Crystal; Space group; Case; Functional; Result
YCoSi2; Cmcm; (010) surface, ending in Si over Y; r2SCAN; outer atoms move out from slab middle (Si) -0.11 Å
BeS₁₋ₓSeₓ (x = 0.508); F4̄3m, no. 216; random solid solution; HSE06; computed band gap 3.65 eV
β-Ga₂O₃; -; Pb_Ga, Wyckoff 4i, at 0.34 0 0.19 in direct coordinates; r2SCAN with HSE06 band edges; "transition level above valence band (0/-1) 3.38 eV; transition level below conduction band (0/-1) 0.80 eV"
TiNbN₂; P4/mmm, no. 123; neutral V_Nb, under niobium-rich conditions; r2SCAN; "unrelaxed formation energy 1.67 eV; change of net moment 0.0 μB"
Cd2Si2As3P; C2; (110) surface, ending in half a plane of As over Cd, from the bulk band edges; r2SCAN; electron affinity 3.32 eV
zinc-blende GaAs; F-43m; O on As's site next to Sn on Ga's site; HSE06; "transition level above valence band (+2/0) 0.21 eV; transition level below conduction band (+2/0) 1.13 eV"
Nb1.5Fe0.5O5; C2/c; random alloy; r2SCAN; "mean nearest neighbour distances (Nb–O) 2.00 Å; mean nearest neighbour distances (Fe–O) 1.88 Å"
BaYAgSe₂S; Cmcm, no. 63; (1 3 0) facet, outermost layer Ag, subsurface BaS; r2SCAN+rVV10; outer atoms move out from slab middle (Ag) -0.30 Å
Be₂Ge₂As₃P; C2, no. 5; C_P; HSE06; "transition level above valence band (0/-1) 0.04 eV; transition level below conduction band (0/-1) 1.29 eV"
Cs₃CoBr₅; I4/mcm, no. 140; (1 0 0) facet, outermost layer Cs, subsurface 2 Br, from the bulk band edges; r2SCAN+U+rVV10; electron affinity 2.80 eV
ZnPt2AuO6; Cmmm; (010) surface, ending in half a plane of ZnAu over 2 O; r2SCAN; surface energy 1.29 J/m2
InP; -; Ni migration by the interstitial mechanism, zinc-blende, charge 0; r2SCAN; migration barrier (in all three dimensions) 0.75 eV